Calculated properties

| Crystal | Symmetry | Method | Calculated minimum direct band gap [eV] |
|---|---|---|---|
| CaIn<sub>4</sub>MnSe<sub>8</sub> | R3m, no. 160 | DFT-HSE06 | 0.08 |
| AgF<sub>9</sub>K<sub>3</sub>Ni<sub>2</sub> | C2/m, no. 12 | DFT-HSE06 | 2.02 |